Calculated properties

CoNi4 [R-3m] by SevenNet-l3i5 (machine-learned potential) => volume 10.8 Å³/atom
Ga4Al3N3As4 [Imm2] by DFT (PBEsol) => volume 16.9 Å³/atom
Ca2CdSbBi [Cmc2_1] by DFT (PBEsol) => volume 29.3 Å³/atom
DyIrInGa4 [P4/mmm] by SevenNet-l3i5 (machine-learned potential) => volume 19.3 Å³/atom